First-principles data

pseudomorphic Ru/Mo(100) by r2SCAN+rVV10 (remark: this method missed its lab check on wetting; the slab's magnetism may be an artefact) => energy per atom to add monolayer 1 from the unstrained bulk metal (negative if it wets) -0.47 eV, energy per atom to add monolayer 2 from the unstrained bulk metal 0.92 eV, energy per atom to add monolayer 3 from the unstrained bulk metal 0.44 eV, change in surface energy from the first monolayer, against the bulk metal -0.76 J/m², binding energy per atom of the first monolayer against free atoms (positive if bound) 7.14 eV, energy per atom to bury the first monolayer under the substrate's top layer 0.89 eV
pseudomorphic Ta/Ir(100) by rev-vdW-DF2 (remark: the same calculation in r2SCAN+rVV10 missed its lab check on wetting) => energy per atom to add monolayer 1 from the unstrained bulk metal (negative if it wets) -0.39 eV, energy per atom to add monolayer 2 from the unstrained bulk metal -0.15 eV, energy per atom to add monolayer 3 from the unstrained bulk metal 0.22 eV, change in surface energy from the first monolayer, against the bulk metal -0.83 J/m², binding energy per atom of the first monolayer against free atoms (positive if bound) 8.64 eV, energy per atom to bury the first monolayer under the substrate's top layer -0.99 eV
pseudomorphic Pt on W(100) by PBEsol (remark: the same calculation in r2SCAN+rVV10 missed its lab check on wetting) => energy per atom to add monolayer 1 from the unstrained bulk metal (negative if it wets) -1.30 eV, energy per atom to add monolayer 2 from the unstrained bulk metal -0.11 eV, energy per atom to add monolayer 3 from the unstrained bulk metal 0.38 eV, change in surface energy from the first monolayer, against the bulk metal -2.10 J/m², energy per atom to bury the first monolayer under the substrate's top layer 1.92 eV
pseudomorphic Hf/Ta(100) by rev-vdW-DF2 (remark: the same calculation in r2SCAN+rVV10 missed its lab check on wetting) => energy per atom to add monolayer 1 from the unstrained bulk metal (negative if it wets) -0.64 eV, energy per atom to add monolayer 2 from the unstrained bulk metal 0.29 eV, energy per atom to add monolayer 3 from the unstrained bulk metal 0.07 eV, change in surface energy from the first monolayer, against the bulk metal -0.94 J/m², binding energy per atom of the first monolayer against free atoms (positive if bound) 7.12 eV, energy per atom to bury the first monolayer under the substrate's top layer 1.11 eV
epitaxial Au film lattice-matched in plane to bare W-terminated WC(0001) by r2SCAN+rVV10 (remark: this method missed its lab check on wetting) => energy per atom to add monolayer 1 from the unstrained bulk metal (negative if it wets) -0.66 eV, energy per atom to add monolayer 2 from the unstrained bulk metal -0.18 eV, energy per atom to add monolayer 3 from the unstrained bulk metal -0.08 eV, change in surface energy from the first monolayer, against the bulk metal -1.44 J/m², binding energy per atom of the first monolayer against free atoms (positive if bound) 4.48 eV
pseudomorphic Au/Ta(100) by RPBE (remark: the same calculation in r2SCAN+rVV10 missed its lab check on wetting) => energy per atom to add monolayer 1 from the unstrained bulk metal (negative if it wets) -1.16 eV, energy per atom to add monolayer 2 from the unstrained bulk metal -0.24 eV, energy per atom to add monolayer 3 from the unstrained bulk metal 0.07 eV, change in surface energy from the first monolayer, against the bulk metal -1.67 J/m², binding energy per atom of the first monolayer against free atoms (positive if bound) 3.62 eV, energy per atom to bury the first monolayer under the substrate's top layer 1.98 eV
epitaxial Pt film lattice-matched in plane to bare W-terminated WC(0001) by rev-vdW-DF2 (remark: the same calculation in r2SCAN+rVV10 missed its lab check on wetting) => energy per atom to add monolayer 1 from the unstrained bulk metal (negative if it wets) -1.09 eV, energy per atom to add monolayer 2 from the unstrained bulk metal -0.14 eV, energy per atom to add monolayer 3 from the unstrained bulk metal 0.28 eV, change in surface energy from the first monolayer, against the bulk metal -2.39 J/m²
Pd grown pseudomorphically on the clean TiC(100) surface by rev-vdW-DF2 (remark: the same calculation in r2SCAN+rVV10 missed its lab check on wetting) => energy per atom to add monolayer 1 from the unstrained bulk metal (negative if it wets) 0.10 eV, energy per atom to add monolayer 2 from the unstrained bulk metal 0.01 eV, energy per atom to add monolayer 3 from the unstrained bulk metal 0.04 eV, change in surface energy from the first monolayer, against the bulk metal 0.17 J/m², binding energy per atom of the first monolayer against free atoms (positive if bound) 3.92 eV